Calculated properties

Task: estimate the r2SCAN on r2SCAN+rVV10 geometries result for a free-standing (010) slab of polar orthorhombic (Pca21) ZrO2 with 6 cation layers (polar axis c, 2×1 cell, bare, doped with 2 Gd for Zr and 1 O vacancy per 54 Å² cell, dopants in the outermost cation layer) (remark: not checked against measurements).
Answer: solution energy relative to bixbyite Gd2O3 and monoclinic ZrO2 -0.028 eV per Gd and dopant-induced shift in the vacuum-level step ΔE_vac (dopant side minus far side) -1.64 eV